Computed values

CoPdAs4 in P2/m by a learned potential, harmonic, on a structure that the potential relaxed and DFT didn't -> lowest optical phonon at Γ (negative if imaginary) by a learned potential 130 cm⁻¹, highest phonon at Γ without the LO shift by a learned potential 316 cm⁻¹, lowest phonon among the waves that double the cell (negative if imaginary) by a learned potential 54 cm⁻¹, most imaginary phonon (negative, or 0 if there is none) by a learned potential 0 cm⁻¹, top of the phonon spectrum by a learned potential 328 cm⁻¹, mean phonon frequency by a learned potential 197 cm⁻¹
Y2Ge in Cmcm by a learned potential, harmonic, on a structure that the potential relaxed and DFT didn't -> lowest optical phonon at Γ (negative if imaginary) by a learned potential 73 cm⁻¹, highest phonon at Γ without the LO shift by a learned potential 227 cm⁻¹, lowest phonon among the waves that double the cell (negative if imaginary) by a learned potential 25 cm⁻¹, most imaginary phonon (negative, or 0 if there is none) by a learned potential 0 cm⁻¹, top of the phonon spectrum by a learned potential 232 cm⁻¹, mean phonon frequency by a learned potential 133 cm⁻¹
SrBON in R-3c by a learned potential, harmonic, on a structure that the potential relaxed and DFT didn't -> lowest optical phonon at Γ (negative if imaginary) by a learned potential 31 cm⁻¹, highest phonon at Γ without the LO shift by a learned potential 1320 cm⁻¹, lowest phonon among the waves that double the cell (negative if imaginary) by a learned potential 47 cm⁻¹, most imaginary phonon (negative, or 0 if there is none) by a learned potential 0 cm⁻¹, top of the phonon spectrum by a learned potential 1412 cm⁻¹, mean phonon frequency by a learned potential 521 cm⁻¹
ScMg2Au3 in P-3m1 by a learned potential, harmonic, on a structure that the potential relaxed and DFT didn't -> lowest optical phonon at Γ (negative if imaginary) by a learned potential 40 cm⁻¹, highest phonon at Γ without the LO shift by a learned potential 260 cm⁻¹, lowest phonon among the waves that double the cell (negative if imaginary) by a learned potential 22 cm⁻¹, most imaginary phonon (negative, or 0 if there is none) by a learned potential 0 cm⁻¹, top of the phonon spectrum by a learned potential 276 cm⁻¹, mean phonon frequency by a learned potential 143 cm⁻¹